Relaxed structures from a DFT study of these cases:
- an O vacancy with added 2 H near the interface of SiO2 on the polar faces of 4H-SiC (model 3)
- an O vacancy near the interface of SiO2 on the polar faces of 4H-SiC (model 3)

They can include metastable forms and reference structures, such as a clean host or a free molecule. Learned potentials proposed many of the starting structures, and made any amorphous part.

A periodic cell (C91H10O61Si119, charge -2), relaxed in r2SCAN:
281
Lattice="11.0972 0 0 -0.4268 11.089 0 -0.2774 0.1456 26.3739" pbc="T T T"
C 4.108 4.505 0.593
C 3.257 7.493 0.573
C 0.022 0.059 0.738
C 8.017 0.795 0.661
C 5.012 1.533 0.688
C 1.944 2.194 0.737
C 10.115 3.018 0.719
C 7.118 3.772 0.669
C 1.141 5.229 0.732
C 6.298 6.718 0.749
C 5.494 9.648 0.664
C 9.283 5.974 0.783
C 0.317 8.181 0.784
C 8.494 8.991 0.816
C 2.401 10.419 0.829
Si 3.698 2.761 1.223
Si 9.757 1.271 1.271
Si 6.722 2.029 1.31
Si 0.713 3.506 1.333
Si 8.837 4.248 1.321
Si 5.833 4.994 1.303
Si 2.853 5.748 1.261
Si 8.014 7.21 1.337
Si 4.995 7.946 1.296
Si 4.178 10.89 1.281
Si -0.117 6.461 1.365
Si 2.018 8.664 1.37
Si 10.214 9.455 1.405
Si 7.156 10.194 1.369
Si 1.61 0.555 1.612
C 9.72 1.283 3.194
C 6.72 2.027 3.192
C 3.715 2.768 3.151
C 0.739 3.504 3.223
C 8.847 4.243 3.208
C 5.85 4.985 3.188
C 2.875 5.737 3.171
C -0.106 6.465 3.244
C 8.009 7.221 3.221
C 5.003 7.947 3.192
C 7.157 10.169 3.237
C 4.16 10.895 3.189
C 2.034 8.67 3.252
C 10.169 9.433 3.276
C 1.606 0.551 3.399
Si 6.292 0.306 3.839
Si 8.431 2.518 3.833
Si 5.433 3.259 3.819
Si 2.454 4.006 3.821
Si 7.57 5.477 3.834
Si 4.579 6.221 3.824
Si 6.719 8.438 3.847
Si 3.343 1.054 3.88
Si 0.305 1.8 3.901
Si 10.559 4.741 3.854
Si 1.604 6.95 3.865
Si 9.721 7.702 3.876
Si 3.738 9.178 3.853
Si 0.766 9.891 3.939
Si 8.872 10.659 3.868
C 6.308 0.302 5.735
C 8.444 2.517 5.732
C 5.449 3.262 5.717
C 2.47 4.005 5.728
C 10.578 4.744 5.75
C 7.586 5.483 5.73
C 4.594 6.222 5.724
C 6.73 8.434 5.74
C 3.748 9.179 5.75
C 3.337 1.052 5.764
C 0.328 1.793 5.782
C 1.619 6.955 5.758
C 9.726 7.7 5.765
C 0.769 9.908 5.809
C 8.877 10.656 5.76
Si 1.62 0.558 6.403
Si 9.72 1.292 6.387
Si 6.729 2.03 6.353
Si 3.749 2.778 6.373
Si 0.764 3.519 6.386
Si 8.868 4.248 6.361
Si 5.873 4.988 6.351
Si 2.894 5.724 6.375
Si -0.089 6.47 6.39
Si 8.014 7.206 6.371
Si 5.022 7.942 6.37
Si 2.048 8.676 6.407
Si 10.15 9.421 6.409
Si 7.162 10.156 6.371
Si 4.178 10.901 6.383
C 6.725 2.024 8.236
C 8.874 4.25 8.242
C 5.865 4.989 8.238
C 1.61 0.558 8.295
C 9.719 1.286 8.264
C 3.736 2.776 8.258
C 0.764 3.517 8.274
C 2.885 5.726 8.268
C -0.087 6.477 8.28
C 8.016 7.207 8.255
C 5.014 7.938 8.26
C 2.041 8.677 8.295
C 10.15 9.424 8.296
C 7.159 10.149 8.257
C 4.166 10.898 8.265
Si 7.157 3.757 8.846
Si 10.995 0.062 8.934
Si 8.011 0.789 8.876
Si 5.01 1.54 8.883
Si 2.038 2.286 8.927
Si 10.15 3.009 8.89
Si 4.157 4.493 8.9
Si 1.183 5.24 8.921
Si 9.301 5.981 8.888
Si 6.309 6.714 8.877
Si 3.31 7.441 8.925
Si 0.333 8.2 8.942
Si 8.447 8.924 8.919
Si 5.447 9.663 8.889
Si 2.462 10.406 8.918
C 8.004 0.78 10.748
C 7.159 3.759 10.707
C -0.11 0.067 10.836
C 4.998 1.54 10.77
C 2.038 2.291 10.829
C 10.148 2.999 10.772
C 4.149 4.492 10.794
C 1.177 5.239 10.822
C 9.315 5.986 10.771
C 6.314 6.715 10.755
C 3.3 7.435 10.833
C 8.454 8.914 10.821
C 5.444 9.654 10.772
C 2.457 10.409 10.812
C 0.337 8.214 10.859
Si 6.726 2.033 11.318
Si 8.872 4.25 11.337
Si 5.878 4.986 11.34
Si 1.604 0.563 11.443
Si 9.677 1.294 11.45
Si 0.736 3.513 11.443
Si 8.022 7.171 11.438
Si 5.026 7.923 11.398
Si 7.159 10.149 11.393
Si 4.174 10.897 11.401
Si 3.755 2.78 11.482
Si 2.875 5.703 11.484
Si -0.089 6.481 11.461
Si 2.053 8.697 11.488
Si 10.144 9.444 11.505
C 6.726 2.016 13.125
C 8.898 4.264 13.152
C 5.864 4.992 13.152
C 1.617 0.58 13.325
C 0.715 3.523 13.341
C 8.031 7.133 13.347
C 5.034 7.897 13.272
C 7.146 10.124 13.266
C 4.193 10.889 13.287
C 9.632 1.303 13.365
C 3.783 2.783 13.441
C 2.867 5.685 13.443
C -0.062 6.501 13.37
C 2.088 8.718 13.428
C 10.155 9.462 13.463
Si 6.329 0.348 13.773
Si 6.753 8.367 13.833
Si 3.36 1.032 13.916
Si 0.259 1.788 13.902
Si 8.294 2.669 13.937
Si 10.509 4.775 13.876
Si 4.639 6.151 13.861
Si 5.652 3.31 13.961
Si 7.542 5.278 13.952
Si 1.641 6.994 14.026
Si 9.712 7.691 14.001
Si 3.861 9.169 13.971
Si 0.8 9.98 14.033
Si 8.787 10.674 13.986
Si 2.403 3.92 14.056
C 7.167 3.747 15.156
O 6.434 0.528 15.4
H 0.184 1.764 15.367
O 3.4 0.84 15.549
O 10.207 4.932 15.497
O 4.826 5.995 15.487
H 9.701 7.669 15.486
O 6.722 8.285 15.466
O 4.226 9.141 15.618
O 8.48 10.694 15.637
O 2.135 3.68 15.703
O 1.717 7.173 15.68
O 0.977 10.197 15.688
H 7.177 3.74 16.239
Si 7.124 11.11 16.444
Si 2.322 0.162 16.537
Si 5.571 8.764 16.492
Si 1.513 3.003 17.082
Si 10.504 4.866 17.064
Si 4.723 6.087 17.076
O 1.484 1.385 17.173
Si 1.84 6.752 17.229
O 6.326 9.961 17.297
O -0.069 3.368 17.364
O 7.913 1.21 17.466
O 3.196 5.955 17.534
O 5.263 7.555 17.527
O 0.64 5.768 17.554
O 5.497 4.879 17.807
O 2.642 10.572 17.798
O 9.329 5.494 18.003
H 2.333 3.507 18.18
O 1.758 7.878 18.392
Si 7.601 1.682 18.95
O 7.049 3.201 19.011
Si 5.726 4.11 19.201
Si 9.61 6.253 19.428
O 10.476 7.643 19.436
Si 2.544 10.544 19.404
O 4.488 3.158 19.632
O 6.515 0.709 19.681
Si 0.877 8.223 19.714
O 8.987 1.616 19.791
O 3.812 9.636 19.888
O 1.133 9.834 19.854
O 3.033 0.954 20.045
O 8.155 6.655 19.991
O 10.398 5.154 20.346
O 5.96 5.215 20.358
O 5.862 7.872 20.491
Si 3.833 2.181 20.754
Si 6.755 6.556 20.781
Si 4.757 8.941 21.007
O 1.337 7.616 21.158
Si 6.263 0.606 21.29
Si 9.035 1.692 21.398
O 4.995 1.524 21.676
O 2.908 3.061 21.736
O 5.573 10.157 21.721
O 9.401 3.186 21.849
Si 10.34 4.496 21.82
O 10.106 0.653 22.002
O 7.581 1.242 21.982
O 3.791 8.14 22.013
O 2.782 5.705 22.078
Si 2.452 7.282 22.289
O 0.683 4.148 22.436
O 7.098 6.407 22.36
Si 2.287 4.262 22.62
O 9.63 5.579 22.763
O 8.723 9.635 23.251
Si 8.239 6.004 23.426
Si 9.482 11.056 23.449
O 2.003 7.609 23.843
O -0.145 11.022 24.11
O 2.7 4.192 24.195
O 8.65 7.283 24.303
O 9.003 0.84 24.448
Si 8.037 8.745 24.423
O 7.757 4.901 24.47
O 6.432 8.619 24.506
O 5.269 4.148 24.591
O 5.946 11.103 24.649
O 7.116 2.432 24.654
O 4.055 6.412 24.733
O 3.947 9.117 24.663
Si 3.906 4.831 25.11
Si 3.154 7.741 25.05
Si 7.571 0.996 25.192
Si 6.742 3.881 25.198
Si 5.369 9.677 25.192
Si 0.805 0.397 25.565
O 1.338 1.973 25.685
O 8.518 9.449 25.784
O 1.731 10.554 25.773
H 4.742 1.661 25.963
H 9.872 3.188 25.995
H 0.806 5.368 26.007
H 6.042 6.86 26.028
H 9.044 6.131 26.069
H 0.037 8.341 26.061

A periodic cell (C91H10O61Si119, charge +2), relaxed in r2SCAN:
281
Lattice="11.0972 0 0 -0.4268 11.089 0 -0.2774 0.1456 26.3739" pbc="T T T"
C 4.119 4.51 0.601
C 3.278 7.494 0.572
C 0.045 0.06 0.736
C 8.036 0.799 0.653
C 5.032 1.534 0.691
C 1.966 2.192 0.745
C 10.136 3.018 0.715
C 7.13 3.774 0.651
C 1.159 5.227 0.738
C 6.317 6.718 0.746
C 5.509 9.657 0.66
C 9.302 5.973 0.769
C 0.339 8.179 0.781
C 8.516 8.99 0.807
C 2.42 10.418 0.832
Si 3.721 2.762 1.222
Si 9.778 1.269 1.252
Si 6.742 2.037 1.29
Si 0.733 3.504 1.322
Si 8.85 4.248 1.292
Si 5.85 4.991 1.286
Si 2.869 5.751 1.255
Si -0.1 6.461 1.349
Si 8.035 7.21 1.323
Si 5.016 7.95 1.279
Si 7.179 10.193 1.345
Si 4.194 10.893 1.268
Si 2.036 8.663 1.358
Si 10.236 9.453 1.389
Si 1.631 0.551 1.607
C 9.742 1.278 3.191
C 6.74 2.025 3.19
C 3.736 2.764 3.16
C 0.76 3.5 3.224
C 8.865 4.238 3.201
C 5.87 4.984 3.185
C 2.896 5.734 3.175
C -0.086 6.46 3.241
C 8.029 7.217 3.218
C 5.022 7.944 3.187
C 7.178 10.165 3.229
C 4.181 10.891 3.192
C 2.053 8.667 3.254
C 10.19 9.427 3.276
C 1.628 0.546 3.404
Si 6.314 0.3 3.83
Si 8.453 2.511 3.817
Si 5.45 3.259 3.804
Si 2.474 4.003 3.814
Si 10.578 4.737 3.842
Si 7.589 5.476 3.818
Si 4.597 6.218 3.818
Si 6.737 8.432 3.828
Si 3.757 9.17 3.847
Si 3.36 1.05 3.87
Si 0.324 1.794 3.891
Si 1.623 6.945 3.859
Si 9.739 7.695 3.861
Si 0.783 9.886 3.928
Si 8.893 10.654 3.854
C 6.322 0.292 5.737
C 8.458 2.509 5.736
C 5.463 3.254 5.718
C 2.487 3.996 5.731
C 7.598 5.472 5.727
C 4.608 6.214 5.728
C 6.744 8.423 5.734
C 3.354 1.042 5.769
C 0.342 1.783 5.788
C 10.593 4.735 5.75
C 1.632 6.947 5.764
C 9.741 7.687 5.764
C 3.762 9.171 5.755
C 0.783 9.898 5.812
C 8.89 10.645 5.765
Si 6.742 2.02 6.333
Si 8.884 4.244 6.339
Si 5.888 4.981 6.34
Si 1.641 0.548 6.383
Si 9.735 1.281 6.366
Si 3.766 2.769 6.362
Si 0.785 3.513 6.366
Si 2.909 5.717 6.367
Si -0.072 6.458 6.381
Si 8.03 7.195 6.355
Si 5.038 7.933 6.36
Si 2.065 8.665 6.399
Si 10.167 9.405 6.388
Si 7.175 10.142 6.35
Si 4.196 10.889 6.376
C 6.745 2.015 8.233
C 8.896 4.246 8.239
C 5.894 4.976 8.24
C 1.649 0.548 8.296
C 9.747 1.274 8.297
C 3.765 2.762 8.262
C 0.802 3.507 8.273
C 2.911 5.713 8.274
C -0.062 6.46 8.289
C 8.042 7.193 8.252
C 5.042 7.927 8.261
C 2.065 8.668 8.301
C 10.173 9.399 8.294
C 7.183 10.126 8.254
C 4.197 10.886 8.276
Si 8 0.763 8.822
Si 10.191 3.039 8.832
Si 7.182 3.746 8.839
Si 5.036 1.529 8.885
Si 2.077 2.277 8.921
Si 4.185 4.481 8.888
Si 1.213 5.227 8.922
Si 9.325 5.974 8.887
Si 6.336 6.703 8.867
Si 3.341 7.43 8.911
Si 0.363 8.179 8.94
Si 8.468 8.901 8.911
Si 5.475 9.645 8.889
Si 2.498 10.39 8.918
Si -0.469 11.105 8.87
C 8.027 0.752 10.743
C 7.197 3.74 10.715
C 5.051 1.527 10.789
C 10.201 3.008 10.761
C 4.181 4.477 10.789
C 1.204 5.208 10.847
C 9.344 5.96 10.785
C 6.349 6.704 10.753
C 3.337 7.425 10.82
C 8.482 8.888 10.834
C 5.492 9.645 10.789
C 2.495 10.399 10.827
C -0.479 11.118 10.836
Si 9.742 1.273 10.903
C 2.086 2.274 10.855
C 0.363 8.197 10.869
Si 6.772 2.028 11.336
Si 8.895 4.232 11.343
Si 5.905 4.98 11.316
Si 8.048 7.142 11.447
Si 5.058 7.91 11.395
Si 7.205 10.113 11.422
Si 4.22 10.88 11.409
Si 1.659 0.554 11.453
Si 3.812 2.772 11.482
Si 0.793 3.479 11.476
Si 2.911 5.701 11.463
Si -0.058 6.461 11.468
Si 2.088 8.675 11.475
Si 10.157 9.405 11.517
C 5.894 4.984 13.134
C 6.816 1.985 13.159
C 8.947 4.213 13.164
C 1.652 0.548 13.35
C 5.066 7.884 13.272
C 7.216 10.12 13.305
C 4.25 10.87 13.299
C 0.764 3.472 13.43
C 2.909 5.695 13.398
C -0.029 6.472 13.379
C 8.057 7.1 13.386
C 2.12 8.69 13.401
C 3.846 2.774 13.486
C 10.164 9.449 13.468
Si 6.387 0.318 13.818
Si 3.438 1.003 13.932
Si 5.706 3.308 13.925
Si 10.537 4.763 13.913
Si 7.569 5.267 13.903
Si 4.666 6.143 13.869
Si 6.769 8.343 13.88
Si 2.486 3.981 14.037
Si 1.678 6.979 14.034
Si 9.746 7.659 14.026
Si 3.88 9.143 13.978
Si 0.82 9.904 13.985
Si 0.447 1.756 14.103
Si 8.316 2.689 14.05
Si 8.808 10.579 14.214
C 9.725 1.358 14.365
C 7.171 3.784 15.166
O 6.517 0.502 15.434
H 9.743 1.37 15.47
O 10.141 4.91 15.505
O 4.784 5.923 15.484
H 9.751 7.664 15.506
O 6.663 8.221 15.5
O 3.445 0.752 15.567
O 4.182 9.101 15.624
O 0.938 10.078 15.639
O 2.203 3.93 15.689
O 1.744 7.175 15.671
O 8.401 10.342 15.813
O 1.09 1.562 15.933
Si 2.15 0.202 16.348
H 7.142 3.819 16.25
Si 5.5 8.689 16.529
Si 7.085 10.979 16.56
Si 1.45 3.006 16.797
Si 10.454 4.907 17.085
Si 4.644 6.01 17.087
Si 1.804 6.789 17.247
O -0.031 3.406 17.316
O 6.182 9.898 17.364
O 7.947 1.122 17.491
O 0.575 5.828 17.522
O 5.183 7.474 17.531
O 3.116 5.918 17.553
O 5.413 4.786 17.766
H 2.351 2.659 17.887
O 2.07 11.052 17.869
O 9.254 5.483 17.99
O 1.702 7.936 18.383
Si 7.588 1.681 18.957
O 7.007 3.188 18.951
Si 5.674 4.079 19.198
Si 9.506 6.275 19.425
O 10.4 7.644 19.377
Si 2.341 10.668 19.452
O 4.422 3.145 19.632
O 6.482 0.727 19.661
Si 0.783 8.229 19.722
O 3.682 9.751 19.707
O 8.974 1.642 19.788
O 8.045 6.716 19.925
O 1.009 9.84 19.9
O 2.904 1.014 20.187
O 5.909 5.226 20.307
O 10.291 5.159 20.315
O 5.693 7.884 20.39
Si 6.643 6.61 20.727
Si 3.789 2.226 20.826
Si 4.614 9.01 20.862
O 1.203 7.583 21.154
Si 6.226 0.622 21.272
Si 9.022 1.685 21.403
O 5.455 10.175 21.622
O 4.992 1.575 21.685
O 2.895 3.131 21.799
Si 10.274 4.516 21.805
O 9.381 3.177 21.86
O 3.616 8.275 21.884
O 10.114 0.658 21.987
O 7.57 1.197 21.968
O 2.768 5.765 22.081
O 7.01 6.502 22.306
Si 2.371 7.327 22.262
O 0.637 4.239 22.413
Si 2.236 4.339 22.638
O 9.516 5.59 22.711
O 8.754 9.641 23.245
Si 8.141 6.052 23.373
Si 9.511 11.062 23.435
O 2.001 7.63 23.845
O -0.114 11.039 24.099
O 2.623 4.269 24.224
O 8.623 7.285 24.281
O 7.621 4.976 24.429
Si 8.059 8.76 24.411
O 9.032 0.832 24.452
O 6.452 8.657 24.512
O 7.175 2.459 24.639
O 5.201 4.057 24.611
O 4.082 6.415 24.74
O 3.962 9.121 24.657
O 5.944 11.138 24.652
Si 3.169 7.744 25.025
Si 3.882 4.835 25.103
Si 7.594 1.012 25.169
Si 6.709 3.884 25.165
Si 5.377 9.701 25.173
Si 0.835 0.4 25.549
O 1.378 1.973 25.699
O 8.565 9.436 25.784
O 1.754 10.551 25.781
H 4.759 1.662 25.965
H 9.9 3.183 25.99
H 0.833 5.363 26.012
H 6.06 6.861 26.024
H 9.058 6.138 26.052
H 0.062 8.337 26.057

A periodic cell (C91H10O61Si119), relaxed in r2SCAN:
281
Lattice="11.0972 0 0 -0.4268 11.089 0 -0.2774 0.1456 26.3739" pbc="T T T"
C 4.12 4.498 0.595
C 3.27 7.487 0.578
C 0.035 0.054 0.739
C 8.029 0.79 0.662
C 5.027 1.528 0.69
C 1.956 2.186 0.744
C 10.127 3.014 0.72
C 7.133 3.767 0.665
C 1.151 5.223 0.736
C 6.31 6.711 0.75
C 5.505 9.647 0.667
C 9.295 5.968 0.783
C 0.33 8.175 0.783
C 8.507 8.985 0.812
C 2.413 10.412 0.833
Si 3.713 2.754 1.227
Si 9.769 1.265 1.266
Si 6.735 2.03 1.3
Si 0.724 3.499 1.328
Si 8.847 4.244 1.312
Si 5.847 4.983 1.294
Si 2.863 5.741 1.256
Si 8.027 7.205 1.335
Si 5.009 7.943 1.29
Si 4.186 10.887 1.274
Si -0.107 6.458 1.359
Si 2.026 8.659 1.366
Si 10.227 9.448 1.399
Si 7.171 10.186 1.36
Si 1.622 0.546 1.612
C 9.728 1.277 3.192
C 6.726 2.023 3.19
C 3.721 2.762 3.157
C 0.746 3.499 3.222
C 8.854 4.237 3.207
C 5.858 4.981 3.186
C 2.883 5.731 3.17
C -0.098 6.46 3.244
C 8.015 7.217 3.221
C 5.008 7.942 3.189
C 7.164 10.164 3.232
C 4.168 10.889 3.19
C 2.038 8.666 3.253
C 10.176 9.427 3.276
C 1.613 0.544 3.402
Si 6.3 0.299 3.841
Si 8.439 2.51 3.83
Si 5.436 3.256 3.813
Si 2.458 4.002 3.821
Si 7.576 5.475 3.83
Si 4.583 6.216 3.824
Si 6.722 8.433 3.841
Si 3.343 1.049 3.879
Si 0.31 1.794 3.9
Si 10.564 4.736 3.854
Si 1.61 6.944 3.864
Si 9.726 7.696 3.873
Si 3.742 9.169 3.853
Si 0.767 9.887 3.939
Si 8.878 10.653 3.866
C 6.302 0.294 5.735
C 8.438 2.511 5.73
C 5.443 3.255 5.715
C 2.463 4 5.728
C 10.573 4.739 5.749
C 7.579 5.475 5.728
C 4.588 6.216 5.723
C 6.723 8.428 5.736
C 3.741 9.173 5.75
C 3.33 1.045 5.766
C 0.322 1.788 5.781
C 1.613 6.95 5.758
C 9.721 7.695 5.765
C 0.762 9.901 5.813
C 8.87 10.648 5.76
Si 6.725 2.022 6.348
Si 5.867 4.983 6.345
Si 1.612 0.553 6.404
Si 9.714 1.285 6.382
Si 3.743 2.773 6.367
Si 0.759 3.513 6.383
Si 8.866 4.242 6.355
Si 2.889 5.72 6.372
Si -0.093 6.464 6.386
Si 8.009 7.2 6.363
Si 5.016 7.936 6.367
Si 2.043 8.669 6.406
Si 10.145 9.415 6.409
Si 7.158 10.149 6.367
Si 4.173 10.894 6.38
C 6.724 2.017 8.232
C 8.875 4.246 8.238
C 5.865 4.984 8.232
C 8.016 7.202 8.247
C 1.608 0.554 8.299
C 9.72 1.281 8.259
C 3.736 2.771 8.251
C 0.764 3.512 8.274
C 2.885 5.722 8.265
C -0.086 6.473 8.278
C 5.013 7.933 8.256
C 2.039 8.674 8.295
C 10.147 9.42 8.3
C 7.16 10.142 8.256
C 4.166 10.891 8.262
Si 7.158 3.752 8.835
Si 10.991 0.059 8.933
Si 8.013 0.783 8.867
Si 5.007 1.536 8.873
Si 2.042 2.283 8.925
Si 10.152 3.002 8.882
Si 4.156 4.488 8.889
Si 1.183 5.235 8.918
Si 9.301 5.979 8.879
Si 6.311 6.711 8.867
Si 3.31 7.437 8.92
Si 0.333 8.196 8.942
Si 8.445 8.915 8.917
Si 5.448 9.657 8.885
Si 2.461 10.402 8.918
C 8.01 0.773 10.742
C 7.162 3.754 10.698
C 6.319 6.714 10.746
C -0.112 0.068 10.847
C 4.997 1.534 10.758
C 2.046 2.29 10.838
C 10.154 2.994 10.765
C 4.148 4.488 10.784
C 1.178 5.237 10.822
C 9.319 5.983 10.763
C 3.303 7.431 10.83
C 8.455 8.905 10.83
C 5.446 9.651 10.77
C 2.458 10.406 10.812
C 0.339 8.211 10.86
Si 6.725 2.022 11.287
Si 8.88 4.247 11.31
Si 5.877 4.985 11.31
Si 1.609 0.56 11.447
Si 9.675 1.298 11.448
Si 0.742 3.512 11.442
Si 8.025 7.159 11.435
Si 5.027 7.92 11.392
Si 7.159 10.14 11.389
Si 4.174 10.891 11.396
Si 3.764 2.778 11.475
Si 2.876 5.702 11.48
Si -0.085 6.481 11.458
Si 2.055 8.695 11.488
Si 10.148 9.438 11.509
C 6.72 2.003 13.098
C 8.905 4.259 13.128
C 5.859 4.991 13.127
C 1.619 0.582 13.325
C 0.715 3.523 13.342
C 5.034 7.888 13.267
C 7.146 10.118 13.265
C 4.196 10.886 13.281
C 9.623 1.312 13.387
C 2.872 5.683 13.441
C -0.061 6.496 13.368
C 8.03 7.115 13.363
C 2.087 8.718 13.423
C 3.796 2.782 13.458
C 10.152 9.463 13.465
Si 6.328 0.339 13.775
Si 6.747 8.36 13.845
Si 3.364 1.023 13.928
Si 0.266 1.789 13.915
Si 8.285 2.663 13.867
Si 5.651 3.306 13.896
Si 10.509 4.775 13.882
Si 7.54 5.272 13.883
Si 4.639 6.147 13.867
Si 1.646 6.995 14.029
Si 9.719 7.689 14.011
Si 3.859 9.164 13.969
Si 0.804 9.981 14.043
Si 8.782 10.667 14.004
Si 2.405 3.924 14.069
C 7.167 3.738 15.114
O 6.452 0.561 15.393
H 0.196 1.754 15.377
O 10.147 4.917 15.489
O 4.867 5.956 15.48
H 9.711 7.671 15.493
O 6.717 8.271 15.471
O 3.411 0.827 15.552
O 4.229 9.138 15.606
O 8.47 10.69 15.644
O 2.137 3.676 15.702
O 1.723 7.187 15.671
O 0.98 10.201 15.688
H 7.171 3.734 16.199
Si 5.561 8.756 16.498
Si 7.116 11.114 16.458
Si 2.329 0.158 16.552
Si 1.508 3.008 17.093
Si 10.485 4.861 17.059
Si 4.724 6.067 17.076
O 1.493 1.391 17.167
Si 1.839 6.747 17.222
O -0.081 3.361 17.333
O 6.305 9.964 17.287
O 7.913 1.217 17.466
O 0.631 5.762 17.505
O 3.189 5.929 17.491
O 5.247 7.543 17.518
O 5.498 4.864 17.806
O 2.647 10.564 17.803
O 9.321 5.491 18.001
H 2.315 3.524 18.192
O 1.768 7.855 18.396
Si 7.608 1.681 18.961
O 7.051 3.197 19.009
Si 5.726 4.102 19.211
Si 9.609 6.245 19.433
O 10.484 7.628 19.427
Si 2.549 10.535 19.415
O 4.486 3.151 19.631
O 6.527 0.698 19.683
Si 0.882 8.21 19.718
O 8.997 1.617 19.79
O 1.138 9.82 19.849
O 3.819 9.628 19.89
O 3.038 0.947 20.049
O 8.156 6.649 19.995
O 10.401 5.14 20.337
O 5.961 5.211 20.36
O 5.862 7.865 20.489
Si 3.84 2.172 20.76
Si 6.756 6.552 20.785
Si 4.762 8.936 21.012
O 1.341 7.603 21.16
Si 6.273 0.597 21.294
Si 9.046 1.688 21.398
O 5.008 1.52 21.676
O 2.917 3.052 21.746
O 5.579 10.15 21.729
Si 10.347 4.49 21.816
O 9.407 3.182 21.855
O 10.122 0.653 22.002
O 7.595 1.229 21.985
O 3.794 8.139 22.023
O 2.797 5.699 22.087
Si 2.459 7.274 22.288
O 0.69 4.148 22.437
O 7.1 6.409 22.366
Si 2.293 4.255 22.619
O 9.636 5.578 22.754
O 8.739 9.633 23.253
Si 8.25 6.005 23.419
Si 9.5 11.054 23.443
O 2.013 7.598 23.85
O -0.126 11.018 24.11
O 2.704 4.188 24.202
O 8.665 7.276 24.309
Si 8.057 8.74 24.419
O 9.029 0.831 24.461
O 7.768 4.908 24.476
O 6.45 8.618 24.518
O 5.278 4.134 24.6
O 7.14 2.43 24.657
O 4.075 6.407 24.748
O 3.959 9.112 24.675
O 5.959 11.103 24.657
Si 3.165 7.733 25.042
Si 3.915 4.824 25.101
Si 7.591 0.992 25.184
Si 6.758 3.88 25.186
Si 5.383 9.675 25.185
Si 0.822 0.392 25.558
O 1.362 1.967 25.696
O 8.541 9.439 25.786
O 1.745 10.547 25.781
H 4.756 1.656 25.965
H 9.884 3.183 25.995
H 0.82 5.362 26.01
H 6.052 6.855 26.028
H 9.054 6.128 26.068
H 0.052 8.332 26.059
